Calculated properties

1. TiRh6Al5 in Cmmm, neutral Rh vacancy (next to 7 Al and 1 Ti), 36-atom cell: hybrid DFT (HSE06) density of states within about 0.4 eV of the Fermi energy 0.234 states/eV per atom
2. AuTlSb in Pna21, neutral Tl-on-Sb antisite (site 2 of 2), 24-atom cell: DFT (r2SCAN) density of states within about 0.4 eV of the Fermi energy 0.329 states/eV per atom
3. Mo$_2$Co$_2$Ni$_3$Si$_8$ in R3m, substitutional germanium impurity at the silicon site (GeSi) (site 6 of 8), site fraction 1/24: HISS density of states within about 0.4 eV of the Fermi energy 0.273 states/eV per atom
4. Hf$_3$O in P6$_3$22: SG4 density of states within about 0.4 eV of the Fermi energy 0.561 states/eV per atom